First-principles data

formula, case, method, remark, "ε(+1/-1) − E_VBM, a-Si3N4 [eV]"
N vacancy near the interface of SiO2 on Si3N4 (model 2), "0.4 Å into the amorphous SiO2 from interface 2, at a site bonded to 3 Si", HISS, one site in one model; includes a wider rearrangement of the stack; the defect moves or rebonds away from this site; the same calculation in HSE06 missed its lab check, 2.97